First-principles data

We ran ωB97X-D3(BJ) on gaseous SiH2FCl⁻ (doublet, anion of: chlorofluorosilane) (remark: the ion is at best metastable) and found that its bond angle ∠(H–Si–H) is 109 deg.
When gallium diffusing interstitially in low quartz (silica) (path: the lowest for long-range travel along one line, charge +3) is calculated with GGA-PBEsol (remark: not checked against measurements), the E_mig is 0.16 eV.
When the carbon-oxygen pair (C_Al–O_i) in corundum (alumina) (charge -3, atom: O with 1 C at 1.25 Å and 2 Al at 1.93 to 2.02 Å, part of the defect) is calculated with HSE06 ΔSCF on r2SCAN geometries (remark: such values missed their lab check), the O 1s core-level binding energy shift from the defect-free crystal is -0.55 eV.
When acetone adsorbed on Ru(0001), with a full layer of H in fcc hollows (coverage 0.99 per nm², intact) is calculated with r2SCAN+rVV10 (remark: not checked against measurements; at best metastable, as a reacted form is lower in r2SCAN+rVV10), the adsorption energy (negative if bound) is -0.41 eV.
We ran r²SCAN on the Σ25 (710)[001] symmetric tilt grain boundary in rock-salt TiN (remark: not checked against measurements) and found that its grain-boundary energy γGB is 2.053 J/m^2 and its area-normalised excess volume is 1.04 angstrom.
We ran optB88-vdW//rev-vdW-DF2 on the surface reaction NHN_ads → N2_ads + H_ads on single-crystal Rh(211) (remark: not checked against measurements) and found that its energy of reaction with all species adsorbed separately is -0.70 eV.
We ran GGA-PBEsol on the band of the bend of OH bonded to three In (the higher in wavenumber of 2 such; one mode per cell) at the reacting site after the step O-H* + HfCl4 → O-HfCl3* + HCl on hydroxylated (111) surface of bixbyite In2O3 with a bridging OH density of 3.4 nm⁻² (1.8 nm² cell) (remark: such values missed their lab check in r2SCAN+rVV10; the product may have lower forms) and found that its harmonic frequency is 853 cm^-1.
We ran ωB97M-V/SMD//B3LYP-D4 with 12 explicit outer waters on the deprotonation of [Ti(C2O4)(OH)2(H2O)2] to [Ti(C2O4)(OH)3(H2O)]⁻ and H⁺ in aqueous solution (ligand, in any protonation state: oxalate) (remark: this method missed its lab check; the method's mean absolute error on like measurements is 1.6 log units) and found that its −log₁₀ Ka (T = 25 °C) is 2.9 and its standard reaction free energy ΔG° at 25 °C is 16.7 kJ mol⁻¹.
When an In atom (bonded to 5 O at 2.07 to 2.30 Å) in amorphous InGaZnO4 of low density (4.75 g/cm³) (defect-free, quenched sample 5) is calculated with r2SCAN with semicore states (remark: such values missed their lab check, which had only other elements; a learned potential made the glass), the ¹¹⁵In nuclear quadrupole coupling constant (C_Q) is -234 MHz.
We ran rev-vdW-DF2 with HSE06 band edges on a calcium substitutional on hafnium (Ca_Hf) in t-hafnium oxide (with the pure elements as reservoirs) (remark: not checked against measurements) and found that its midgap formation energy is 2.14 eV and its equilibrium charge state for a mid-gap Fermi level is -2 e.
We ran ωB97X-D3(BJ) on gaseous TiCl(OMe) (name: chloro(methoxo)titanium) and found that its distance between Ti and Cl is 2.272 angstrom, its distance between Ti and O is 1.801 angstrom and its chlorine–titanium–oxygen angle is 174 deg.
When the gas-phase dissociative electron attachment e⁻ + BMe3(PH3) → BMe2(PH3) + CH3⁻ is calculated with B2GP-PLYP-D3(BJ)//ωB97X-D3(BJ) (remark: not checked against measurements), the reaction threshold energy from thermochemistry at 0 K is 3.53 eV.
We ran PBEsol + Boltzmann transport with a constant mean free path on B2 AuY [#221] (r2SCAN structure) (remark: the same calculation in r2SCAN missed its lab check) and found that its ordinary Hall coefficient R0 in the weak-field limit at 295 K (negative for electron-like carriers) is 0.859 ×10⁻¹⁰ m³/C.
When the carbon-vacancy pair (C_Si–V_Si) in 4H-silicon carbide [#186] (4H polytype, charge -1, Cs symmetry, atom: the defect's C, with 4 C as neighbours) is calculated with r²SCAN (remark: the ground state's spin is unsure), the single-atom spring constant k_max along the stiffest direction with all other atoms clamped is 25.7 eV/Å², the middle eigenvalue of the on-site force-constant matrix with all other atoms held fixed is 20.4 eV/Å² and the self-force constant along the softest principal axis with the rest of the lattice frozen is 16.8 eV/Å².
We ran HSE06 + Boltzmann transport with a constant mean free path on Ga12PdY4 [#229] (r2SCAN structure) (remark: not checked against measurements) and found that its transverse orbital magnetoresistance Δρ/ρ at Bλ = 100 T nm (averaged over three axes) is 9.0 %, its transverse orbital magnetoresistance Δρ/ρ at Bλ = 1000 T nm (averaged over three axes) is 230 %, its three-axis-averaged longitudinal orbital magnetoresistance at Bλ = 100 T·nm is 5.6 % and its three-axis-averaged longitudinal orbital magnetoresistance at Bλ = 1000 T·nm is 42 %.
When the isolated neutral Ni–Pd diatomic system (lowest electronic state found, classical scattering by the repulsive part of the potential, by centre-of-mass energy) is calculated with scalar-relativistic MP2 (remark: not checked against measurements), the momentum-transfer cross section at 100 eV is 3.93 Å², the momentum-transfer cross section at 300 eV is 2.51 Å², the momentum-transfer cross section at 1000 eV is 1.40 Å² and the momentum-transfer cross section at 3000 eV is 0.769 Å².
We ran r2SCAN+rVV10 on In-substituted wurtzite AlN (33.3% cation-site substitution) ((0001) film at -1% biaxial strain, one quasi-random Al32In16N48 cell, uniform polarization reversal through the layered hexagonal structure) (remark: this method missed its lab check; real films switch at far lower fields) and found that its homogeneous-switching coercive field from the path's steepest slope, forward is 47.5 MV/cm and its theoretical intrinsic coercivity from the steepest slope of the polarization-reversal path, backward is 47.8 MV/cm.
We ran a collision-limit estimate on r2SCAN-D4//PBE0-D3(BJ) on the gas-phase reaction SiBr4 → SiBr3 + Br (remark: not checked against measurements) and found that its upper bound on log10(k∞/s⁻¹) at 200 °C is -21.0, its upper bound on log10(k∞/s⁻¹) at 300 °C is -14.3 and its upper bound on log10(k∞/s⁻¹) at 400 °C is -9.5.
We ran HSE06 ΔSCF on r2SCAN+rVV10 geometries on a surface O atom (bonded to 3 Zr; 0.4 Å below the surface's top heavy atom; one of 6 alike) of bare monoclinic ZrO2(-111) (remark: its lab check passed, but had no case like this) and found that its binding energy Eb of the oxygen 1s level with respect to the vacuum level on a scale anchored to one measured peak is 534.89 eV and its O 1s relative binding energy (substrate line set to zero) is -0.29 eV.
We ran B3LYP-D4/C-PCM on the first intermediate in the aqueous cleavage of the In-O bond of In(OH)2(H2O)-OIn(OH)2(H2O) (a cluster model of In2O3) by H2SO4 (3 further explicit waters, etchant at 1 mol/L, its parts already together, a path on which the metal first binds the new group; at this point: with the bond whole and a new group other than water on the metal) and found that its length of the In–O bond to the leaving group is 2.172 angstrom.
When the surface vacancy V_Ta on Si/Ta-terminated TaSi2(11-20) (C40 phase) (ideal cut, lowest-energy termination) is calculated with GGA-PBEsol (remark: the same calculation in r2SCAN missed its lab check on pure metals' adatoms; a lower path may exist; a lower form of the defect may exist; this ideal face wouldn't be stable in equilibrium), the barrier height for migration along the [001] direction is 4.10 eV.
We ran r2SCAN on r2SCAN+rVV10 geometries on the adsorbed product of the step N-H* + Hf(OMe)4 → N-Hf(OMe)3* + MeOH on β-Si3N4(0001) with 6.0 NH2 and 6.0 NH per nm² (coverage 0.67 per nm²) (remark: the product may have lower forms) and found that its change in the vacuum energy level from the adsorbate-free to the adsorbate-covered surface is 0.50 eV.
When wurtzite Al0.83Sc0.17N doped with O (12.5% of anion sites), charge-compensated by cation vacancies (4.17% of cation sites) (stress-free, one quasi-random Al38Sc8N42O6 cell, single domain) is calculated with r²SCAN (remark: the same calculation in r2SCAN+rVV10 missed its lab check), the piezoelectric charge constant d33 is 14.0 pm/V, the piezoelectric charge constant d31 is -5.4 pm/V, the piezoelectric charge constant d15 is -2.6 pm/V and the effective d33,f of a film clamped by its substrate, along c is 8.78 pm/V.
We ran RPBE//rev-vdW-DF2 on the bond-breaking step H2O* → OH* + H* on bromine-precovered molybdenum (110), 6.2 Br nm⁻² (1.12 nm² cell) (remark: not checked against measurements) and found that its energy of reaction with all species adsorbed separately is -0.94 eV.